DFT results

We ran PBEsol on a sheet of TaSnSe4 (+1.5% uniaxial strain along a shortest lattice vector) and found that its in-plane strain perpendicular to the loading direction is -0.313 %.
When a nanosheet of HfVSe2Te2 (uniaxial strain of +2% parallel to the shortest primitive vector) is calculated with PBE, the in-plane strain perpendicular to the loading direction is -0.558 %.
We ran PBEsol on a nanosheet of WMoSe3Te (uniaxial strain of -0.75% parallel to the shortest primitive vector) and found that its in-plane strain perpendicular to the loading direction is 0.134 %.
We ran PBEsol on a nanosheet of BiSbSeTe2 (uniaxial strain of +3% parallel to the shortest primitive vector) and found that its in-plane strain perpendicular to the loading direction is -0.731 %.
We ran PBE on a nanosheet of PtPdSe2S2 (uniaxial strain of +1.5% parallel to the shortest primitive vector) and found that its in-plane strain perpendicular to the loading direction is -0.063 %.
We ran PBE on a nanosheet of WS2 (uniaxial ΔL/L0 = -1.5% along the in-plane direction orthogonal to a shortest lattice vector) and found that its in-plane strain perpendicular to the loading direction is 0.252 %.
When a nanosheet of GeSnS2Se2 (uniaxial strain of +1.2% parallel to the shortest primitive vector) is calculated with r2SCAN, the in-plane strain perpendicular to the loading direction is -0.325 %.
We ran PBE on a nanosheet of HfTiSe4 (uniaxial strain of +1% parallel to the shortest primitive vector) and found that its in-plane strain perpendicular to the loading direction is -0.193 %.